Calculated properties

[r2SCAN+rVV10] CsAcMnS4 in P21/m: calculated band gap = 0.5 eV
[hybrid DFT (HSE06)] ZnTi2Se4 in Fd-3m: calculated band gap = 0.9 eV
[hybrid DFT (HSE06)] CsK2PtO2 in Pnnm: calculated band gap = 1.6 eV
[hybrid DFT (HSE06)] NaCaTlPb in F-43m: calculated band gap = 0.0 eV